monoclinic ordered InAs₀.₂₅Sb₀.₇₅ (Pm, No. 6); rVV10; theoretical energy separation between the highest filled and lowest empty states: 0.000 eV
orthorhombic NiCu₃ (Pmmn, No. 59); DFT-PBEsol; heat of formation: 0.0 eV/atom
double perovskite Ca₂ScOsO₆; r2SCAN+D3(BJ)-ATM (remark: not the ground state); largest local magnetic moment (spin contribution): 1.602 Bohr magnetons
tetragonal dizirconium silicide (Zr₂Si) (I4/mcm, No. 140), Co-for-Si substitution, on 1 of 8 sublattice sites; DFT-PBEsol; density of states within about 0.4 eV of the Fermi energy: 0.802 states/eV per atom